First-principles data

crystal & space group & system & method & density of states within about 0.4 eV of the Fermi level [states/eV per atom] \\
\hline
tetragonal Ti2In5 & P4/mbm, No. 127 & Zr incorporated on the Ti sublattice, 1 of 8 replaced & HSE03 & 0.536 \\
HfZrCTe & P63mc & - & HISS & 0.207 \\